Computed values

- the Σ51 (551)[1-10] symmetric tilt grain boundary in diamond-cubic Ge: HSE06 (remark: from thin grains and few k-points, so it can be tenths of an eV off) calculated energy gap 0.42 eV, highest occupied level relative to the bulk valence band maximum -0.06 eV, E_LUL − E_CBM,bulk -0.35 eV
- silicon (Fd-3m), in uniaxial strain normal to (111), lateral lattice held: r2SCAN (remark: on a k-mesh that may miss the band edges) calculated E_g at 0% strain in tension 0.80 eV, calculated E_g at 1.2% strain in tension 0.77 eV, calculated E_g at 3% strain in tension 0.72 eV, calculated E_g at 6% strain in tension 0.61 eV, calculated E_g at 9% strain in tension 0.51 eV, calculated E_g at 12% strain in tension 0.45 eV
- carbon (Fd-3m), in tension along [221], other stresses relaxed: HSE06 on r²SCAN geometries (remark: on a coarse k-mesh that may miss the band edges) band gap at the r2SCAN maximum stress 1.78 eV
- hafnium oxide (P21/c), baddeleyite structure, axes a < b < c, β = 100°, in compression along [010], other stresses relaxed: HSE06 on r²SCAN geometries (remark: past the first instability in r2SCAN; on a coarse k-mesh that may miss the band edges) band gap at the r2SCAN maximum stress 5.89 eV